First-principles data

According to r2SCAN + spin-orbit coupling, electrons in ordered GeSe$_{0.75}$S$_{0.25}$ (Pmn2$_1$, orthorhombic) (remark: The undoped crystal's own electrons and holes change the coefficient by 10 μV/K or more up to 10¹⁸ per cm³ at 900 K, and the second set's often at heavier doping and lower temperature too. Those values hang on the gap, and on giving electrons and holes the same relaxation time. r2SCAN usually makes a gap too narrow. HSE06 gives these bands a gap of 1.11 eV) has a Seebeck coefficient at 600 K (doping 1e+18 per cm³) of -632 μV/K, a Seebeck coefficient at 600 K (doping 1e+19 per cm³) of -436 μV/K, a Seebeck coefficient at 600 K (doping 1e+20 per cm³) of -252 μV/K and a Seebeck coefficient at 600 K (doping 1e+21 per cm³) of -110 μV/K.

According to r2SCAN + spin-orbit coupling, holes in Ba$_2$YNbO$_6$ (barium yttrium niobate) (I4/m, tetragonal) has a Seebeck coefficient at 600 K (doping 1e+18 per cm³) of 835 μV/K, a Seebeck coefficient at 600 K (doping 1e+19 per cm³) of 637 μV/K, a Seebeck coefficient at 600 K (doping 1e+20 per cm³) of 439 μV/K and a Seebeck coefficient at 600 K (doping 1e+21 per cm³) of 241 μV/K.

According to HSE06 + spin-orbit coupling, holes in barium copper fluoride BaCu$_2$F$_8$ (C2, monoclinic) (remark: The holes are so heavy that they may hop rather than move in bands, which the calculation assumes) has a Seebeck coefficient at 600 K (doping 1e+18 per cm³) of 787 μV/K, a Seebeck coefficient at 600 K (doping 1e+19 per cm³) of 589 μV/K, a Seebeck coefficient at 600 K (doping 1e+20 per cm³) of 390 μV/K and a Seebeck coefficient at 600 K (doping 1e+21 per cm³) of 191 μV/K.

According to r2SCAN + spin-orbit coupling, holes in magnesium rhodium aluminum boride Mg$_2$Rh$_5$AlB$_2$ (P4/mbm, tetragonal) (remark: The undoped crystal's own electrons and holes change the coefficient by 10 μV/K or more up to 10²¹ per cm³ at 300 K, up to 10²¹ at 600 K and up to 10²¹ at 900 K, and the second set's often at heavier doping and lower temperature too. Those values hang on the overlap, and on giving electrons and holes the same relaxation time. r2SCAN can close a real gap) has a Seebeck coefficient at 600 K (doping 1e+18 per cm³) of 16 μV/K, a Seebeck coefficient at 600 K (doping 1e+19 per cm³) of 16 μV/K, a Seebeck coefficient at 600 K (doping 1e+20 per cm³) of 16 μV/K and a Seebeck coefficient at 600 K (doping 1e+21 per cm³) of 14 μV/K.

According to HSE06 + spin-orbit coupling, electrons in barium lutetium bismuth oxide Ba$_2$LuBiO$_6$ (R$\bar{3}$, rhombohedral) has a Seebeck coefficient at 600 K (doping 1e+18 per cm³) of -461 μV/K, a Seebeck coefficient at 600 K (doping 1e+19 per cm³) of -268 μV/K, a Seebeck coefficient at 600 K (doping 1e+20 per cm³) of -117 μV/K and a Seebeck coefficient at 600 K (doping 1e+21 per cm³) of -68 μV/K.

According to HSE06 + spin-orbit coupling, electrons in BiTaO$_4$ (bismuth orthotantalate) (Pnc2, orthorhombic) has a Seebeck coefficient at 600 K (doping 1e+18 per cm³) of -728 μV/K, a Seebeck coefficient at 600 K (doping 1e+19 per cm³) of -529 μV/K, a Seebeck coefficient at 600 K (doping 1e+20 per cm³) of -332 μV/K and a Seebeck coefficient at 600 K (doping 1e+21 per cm³) of -145 μV/K.

According to r2SCAN + spin-orbit coupling, electrons in BaNbO2N (P4mm) has a Seebeck coefficient at 600 K (doping 1e+18 per cm³) of -600 μV/K, a Seebeck coefficient at 600 K (doping 1e+19 per cm³) of -403 μV/K, a Seebeck coefficient at 600 K (doping 1e+20 per cm³) of -212 μV/K and a Seebeck coefficient at 600 K (doping 1e+21 per cm³) of -52 μV/K.

At the r2SCAN + spin-orbit coupling level, holes in BiGeF$_7$ (P2$_1$, monoclinic) shows a Seebeck coefficient at 600 K (doping 1e+18 per cm³) of 646 μV/K, a Seebeck coefficient at 600 K (doping 1e+19 per cm³) of 448 μV/K, a Seebeck coefficient at 600 K (doping 1e+20 per cm³) of 254 μV/K and a Seebeck coefficient at 600 K (doping 1e+21 per cm³) of 95 μV/K.

According to HSE06 + spin-orbit coupling, holes in ordered Mg$_{0.5}$Cd$_{0.5}$S (Cm, monoclinic) has a Seebeck coefficient at 600 K (doping 1e+18 per cm³) of 696 μV/K, a Seebeck coefficient at 600 K (doping 1e+19 per cm³) of 498 μV/K, a Seebeck coefficient at 600 K (doping 1e+20 per cm³) of 308 μV/K and a Seebeck coefficient at 600 K (doping 1e+21 per cm³) of 147 μV/K.

At the r2SCAN + spin-orbit coupling level, holes in indium vanadium oxide In$_3$VO$_7$ (Cmcm, orthorhombic) shows a Seebeck coefficient at 600 K (doping 1e+18 per cm³) of 784 μV/K, a Seebeck coefficient at 600 K (doping 1e+19 per cm³) of 586 μV/K, a Seebeck coefficient at 600 K (doping 1e+20 per cm³) of 389 μV/K and a Seebeck coefficient at 600 K (doping 1e+21 per cm³) of 204 μV/K.

According to r2SCAN + spin-orbit coupling, electrons in SrBiGaO4 (Cmcm) has a Seebeck coefficient at 600 K (doping 1e+18 per cm³) of -547 μV/K, a Seebeck coefficient at 600 K (doping 1e+19 per cm³) of -350 μV/K, a Seebeck coefficient at 600 K (doping 1e+20 per cm³) of -168 μV/K and a Seebeck coefficient at 600 K (doping 1e+21 per cm³) of -57 μV/K.

At the r2SCAN + spin-orbit coupling level, holes in SrO (Pm-3m) shows a Seebeck coefficient at 600 K (doping 1e+18 per cm³) of 781 μV/K, a Seebeck coefficient at 600 K (doping 1e+19 per cm³) of 583 μV/K, a Seebeck coefficient at 600 K (doping 1e+20 per cm³) of 387 μV/K and a Seebeck coefficient at 600 K (doping 1e+21 per cm³) of 206 μV/K.